Task: estimate the HSE06 on r²SCAN geometries result for a Zn atom (bonded to 4 O at 1.93 to 2.13 Å) in amorphous In-Zn-O with In:Zn = 1:2 (defect-free, quenched sample 6) (remark: such values missed their lab check; a learned potential made the glass).
Answer: quadrupole coupling C_Q of ⁶⁷Zn 19.9 MHz

Q: What does LAK on r²SCAN geometries give for a Zn atom (bonded to 4 O; 3.79 Å from the defect) at interstitial H (charge -1; as H on metal; nearest metals Zn at 1.7 Å, Ga at 1.8 Å, Zn at 2.2 Å, Zn at 3.0 Å and Zn at 3.1 Å) in amorphous Ga-Zn-O with Ga:Zn = 1:5 (remark: such values missed their lab check; a learned potential made the glass; usually not the lowest form at this charge)?
A: The quadrupole coupling C_Q of ⁶⁷Zn is -15.1 MHz.